Calculated properties

Q: What does PBEsol give for randomly located aluminum vacancy defects (V_Al) in Nb₃Al in Pm3̄n (6.2 defects per 100 lattice sites, i.e. 25% of the Al sublattice) (remark: the lattice partly rebuilt itself on relaxing; not fully relaxed)?
A: The d_min(Al–Al) is 4.12 Å, the shortest Al–Nb distance is 2.67 Å and the d_min(Nb–Nb) is 2.41 Å.

Task: estimate the B2GP-PLYP-D3(BJ)//ωB97X-D3(BJ) result for the gas-phase channel e⁻ + YCl₃·C4H8O → YCl₃ + C4H8O•⁺ + 2 e⁻ (thf: tetrahydrofuran) (remark: not checked against measurements).
Answer: minimum energy thermochemically required for the reaction at 0 K 11.03 eV